| formula | system | method | remark | result |
|---|---|---|---|---|
| coherent rutile TiO<sub>2</sub>/HfO<sub>2</sub> multilayer with periodic (001) stacking | 3 and 3 cation planes in turn, stress-free, space group Pm | r²SCAN+rVV10 | not checked against measurements; functionals give different space groups | ⟨Ti–X⟩ bond length 1.964 Å; smallest nearest-neighbor distance around Ti 1.904 Å; effective CN of Ti atoms 5.8; maximum deviation of titanium from its ideal crystallographic position 0.14 Å; ⟨Hf–X⟩ bond length 2.070 Å; smallest nearest-neighbor distance around Hf 2.036 Å |
| TiO<sub>2</sub> anatase | (101) film at -2% biaxial strain, space group C2/m | r²SCAN+rVV10 | not checked against measurements | ⟨Ti–X⟩ bond length 1.933 Å; smallest nearest-neighbor distance around Ti 1.896 Å; effective CN of Ti atoms 5.9; maximum deviation of titanium from its ideal crystallographic position 0.06 Å; maximum deviation of oxygen from its ideal crystallographic position 0.06 Å |
| rutile TiO<sub>2</sub> with 1 Ti replaced by Dy and 1 O by F in a supercell of 8 formula units | lowest arrangement found, stress-free, space group Cm | r²SCAN+rVV10 | not checked against measurements | ⟨Ti–X⟩ bond length 1.934 Å; smallest nearest-neighbor distance around Ti 1.822 Å; effective CN of Ti atoms 5.4; maximum deviation of titanium from its ideal crystallographic position 0.28 Å; ⟨Dy–X⟩ bond length 2.203 Å; smallest nearest-neighbor distance around Dy 2.165 Å |
| TiO<sub>2</sub> with a rutile-type crystal structure | (111) film strained 50% of the way to the lattice of WO2, space group C2/c | r²SCAN+rVV10 | not checked against measurements | ⟨Ti–X⟩ bond length 1.950 Å; smallest nearest-neighbor distance around Ti 1.852 Å; effective CN of Ti atoms 5.6; maximum deviation of titanium from its ideal crystallographic position 0.17 Å; maximum deviation of oxygen from its ideal crystallographic position 0.02 Å |
| 8-formula-unit anatase TiO<sub>2</sub> supercell with 1 Zr substituted for Ti | (001) film at 0% biaxial strain, space group P-42m | r²SCAN+rVV10 | not checked against measurements | ⟨Ti–X⟩ bond length 1.949 Å; smallest nearest-neighbor distance around Ti 1.898 Å; effective CN of Ti atoms 5.9; maximum deviation of titanium from its ideal crystallographic position 0.08 Å; ⟨Zr–X⟩ bond length 2.060 Å; smallest nearest-neighbor distance around Zr 2.036 Å |
| rutile-phase TiO<sub>2</sub> with 1 substitutional Sn on the Ti sublattice per 8-formula-unit supercell | (001) film at 0% biaxial strain, space group C2/m | r²SCAN+rVV10 | not checked against measurements | ⟨Ti–X⟩ bond length 1.955 Å; smallest nearest-neighbor distance around Ti 1.901 Å; effective CN of Ti atoms 5.9; maximum deviation of titanium from its ideal crystallographic position 0.10 Å; ⟨Sn–X⟩ bond length 2.042 Å; smallest nearest-neighbor distance around Sn 2.031 Å |
| anatase TiO2 with 1 Bi for Ti and 1 interstitial H in 8 formula units | lowest arrangement found, stress-free, space group P1 | r²SCAN+rVV10 | not checked against measurements | ⟨Ti–X⟩ bond length 1.940 Å; effective CN of Ti atoms 5.7; ⟨Bi–X⟩ bond length 2.300 Å; effective CN of Bi atoms 5.7; ⟨H–X⟩ bond length 0.976 Å; effective CN of H atoms 1 |
| anatase TiO<sub>2</sub> co-doped with 1 Sr on Ti and 2 F on O sites per 16 formula units | lowest arrangement found, stress-free, space group P-4m2 | r²SCAN+rVV10 | not checked against measurements | ⟨Ti–X⟩ bond length 1.936 Å; effective CN of Ti atoms 5.8; ⟨Sr–X⟩ bond length 2.406 Å; effective CN of Sr atoms 6 |
| anatase TiO<sub>2</sub> co-doped with 1 Y on Ti and 1 F on O sites per 8 formula units | lowest arrangement found, stress-free, space group Cm | r²SCAN+rVV10 | not checked against measurements | ⟨Ti–X⟩ bond length 1.937 Å; effective CN of Ti atoms 5.8; ⟨Y–X⟩ bond length 2.220 Å; effective CN of Y atoms 5.7 |
| TiO<sub>2</sub> with a rutile-type crystal structure | (100) film strained 25% of the way to the lattice of RuO2, space group Pnnm | r²SCAN+rVV10 | not checked against measurements; its symmetry isn't settled | ⟨Ti–X⟩ bond length 1.959 Å; smallest nearest-neighbor distance around Ti 1.956 Å; effective CN of Ti atoms 6; maximum deviation of titanium from its ideal crystallographic position 0.00 Å; maximum deviation of oxygen from its ideal crystallographic position 0.01 Å |
| anatase TiO2 with 1 Ba for Ti and 2 interstitial H in 8 formula units | lowest arrangement found, stress-free, space group Cm | r²SCAN+rVV10 | not checked against measurements | ⟨Ti–X⟩ bond length 1.934 Å; effective CN of Ti atoms 5.6; ⟨Ba–X⟩ bond length 2.608 Å; effective CN of Ba atoms 5.9; ⟨H–X⟩ bond length 0.967 Å; effective CN of H atoms 1 |
| 12-formula-unit anatase TiO<sub>2</sub> cell containing 4 Al_Ti and 2 oxygen vacancies (V_O) | one quasi-random cell, stress-free, space group P1 | r²SCAN+rVV10 | not checked against measurements | ⟨Ti–X⟩ bond length 1.905 Å; effective CN of Ti atoms 5.1; ⟨Al–X⟩ bond length 1.832 Å; effective CN of Al atoms 4.8 |
| 8-formula-unit anatase TiO<sub>2</sub> cell containing 4 La_Ti and 2 oxygen vacancies (V_O) | lowest arrangement found, stress-free, space group P21/c | r²SCAN+rVV10 | not checked against measurements; the anatase cell is probably only metastable; the anatase cell is partly reconstructed | ⟨Ti–X⟩ bond length 1.817 Å; effective CN of Ti atoms 4; ⟨La–X⟩ bond length 2.419 Å; effective CN of La atoms 6 |
| Be-doped anatase TiO<sub>2</sub> with 1 Be substituting for Ti and 1 oxygen vacancy per 8 formula units | lowest arrangement found, stress-free, space group P1 | r²SCAN+rVV10 | not checked against measurements | ⟨Ti–X⟩ bond length 1.916 Å; effective CN of Ti atoms 5.3; ⟨Be–X⟩ bond length 1.640 Å; effective CN of Be atoms 3.9 |
| anatase TiO<sub>2</sub> co-doped with 1 Sc on Ti and 1 F on O sites per 8 formula units | lowest arrangement found, stress-free, space group Cmm2 | r²SCAN+rVV10 | not checked against measurements | ⟨Ti–X⟩ bond length 1.936 Å; smallest nearest-neighbor distance around Ti 1.846 Å; effective CN of Ti atoms 5.8; maximum deviation of titanium from its ideal crystallographic position 0.19 Å; ⟨Sc–X⟩ bond length 2.083 Å; smallest nearest-neighbor distance around Sc 2.012 Å |
| rutile TiO2 with 1 Ge for Ti in 8 formula units | (110) film clamped to the lattice of RuO2, space group Cm | r²SCAN+rVV10 | not checked against measurements; for one orientation of the dopants | ⟨Ti–X⟩ bond length 1.959 Å; smallest nearest-neighbor distance around Ti 1.855 Å; effective CN of Ti atoms 5.7; maximum deviation of titanium from its ideal crystallographic position 0.17 Å; ⟨Ge–X⟩ bond length 1.918 Å; smallest nearest-neighbor distance around Ge 1.898 Å |
| coherent rutile TiO<sub>2</sub>/HfO<sub>2</sub> multilayer with periodic (100) stacking | 2 and 1 cation planes in turn, stress-free, space group Pnn2 | r²SCAN+rVV10 | not checked against measurements; the rutile cell can't hold a distortion that may lower it | ⟨Ti–X⟩ bond length 1.951 Å; smallest nearest-neighbor distance around Ti 1.870 Å; effective CN of Ti atoms 5.6; maximum deviation of titanium from its ideal crystallographic position 0.16 Å; ⟨Hf–X⟩ bond length 2.064 Å; smallest nearest-neighbor distance around Hf 2.048 Å |
| anatase TiO<sub>2</sub>:Sc,Mo (2 Sc and 1 Mo at Ti sites, 8-formula-unit cell) | lowest arrangement found, stress-free, space group Cm | r²SCAN+rVV10 | not checked against measurements | ⟨Ti–X⟩ bond length 1.947 Å; effective CN of Ti atoms 5.8; ⟨Sc–X⟩ bond length 2.066 Å; effective CN of Sc atoms 5.9; ⟨Mo–X⟩ bond length 1.896 Å; effective CN of Mo atoms 5.8 |
| anatase TiO<sub>2</sub>:Al,Ta (1 Al and 1 Ta at Ti sites, 16-formula-unit cell) | lowest arrangement found, stress-free, space group Pmm2 | r²SCAN+rVV10 | not checked against measurements | ⟨Ti–X⟩ bond length 1.944 Å; effective CN of Ti atoms 5.9; ⟨Al–X⟩ bond length 1.911 Å; effective CN of Al atoms 6; ⟨Ta–X⟩ bond length 1.968 Å; effective CN of Ta atoms 6 |
| α-PbO2-type TiO2 with 4 Ta for Ti and 1 Ti vacancy in 16 formula units | lowest arrangement found, stress-free, space group C2 | r²SCAN+rVV10 | not checked against measurements; the α-PbO2-type cell's phonons weren't tested | ⟨Ti–X⟩ bond length 1.936 Å; effective CN of Ti atoms 5.4; ⟨Ta–X⟩ bond length 1.962 Å; effective CN of Ta atoms 5.5 |
| a (001) superlattice of rutile TiO2 and ZrO2 | 5 and 1 cation planes in turn, stress-free, space group Cmcm | r²SCAN+rVV10 | not checked against measurements; the rutile cell can't hold a distortion that may lower it | ⟨Ti–X⟩ bond length 1.954 Å; smallest nearest-neighbor distance around Ti 1.890 Å; effective CN of Ti atoms 5.8; maximum deviation of titanium from its ideal crystallographic position 0.15 Å; ⟨Zr–X⟩ bond length 2.078 Å; smallest nearest-neighbor distance around Zr 2.073 Å |
| rutile-phase TiO<sub>2</sub> with 2 substitutional Ce on the Ti sublattice per 8-formula-unit supercell | one quasi-random cell, stress-free, space group P1 | r²SCAN+rVV10 | not checked against measurements; the rutile cell is partly reconstructed | ⟨Ti–X⟩ bond length 1.945 Å; smallest nearest-neighbor distance around Ti 1.826 Å; effective CN of Ti atoms 5.4; maximum deviation of titanium from its ideal crystallographic position 0.28 Å; ⟨Ce–X⟩ bond length 2.213 Å; smallest nearest-neighbor distance around Ce 2.135 Å |
| anatase TiO<sub>2</sub> co-doped with 2 Y on Ti and 2 F on O sites per 8 formula units | lowest arrangement found, stress-free, space group P-1 | r²SCAN+rVV10 | not checked against measurements; the anatase cell is partly reconstructed | ⟨Ti–X⟩ bond length 1.903 Å; smallest nearest-neighbor distance around Ti 1.838 Å; effective CN of Ti atoms 5.3; maximum deviation of titanium from its ideal crystallographic position 0.63 Å; ⟨Y–X⟩ bond length 2.313 Å; smallest nearest-neighbor distance around Y 2.205 Å |
| coherent periodic TiO<sub>2</sub>/SnO<sub>2</sub> multilayer in the anatase structure with (001)-oriented layers | 3 and 1 cation planes in turn, stress-free, space group P-4m2 | r²SCAN+rVV10 | not checked against measurements | ⟨Ti–X⟩ bond length 1.957 Å; smallest nearest-neighbor distance around Ti 1.943 Å; effective CN of Ti atoms 6; maximum deviation of titanium from its ideal crystallographic position 0.12 Å; ⟨Sn–X⟩ bond length 2.024 Å; smallest nearest-neighbor distance around Sn 1.989 Å |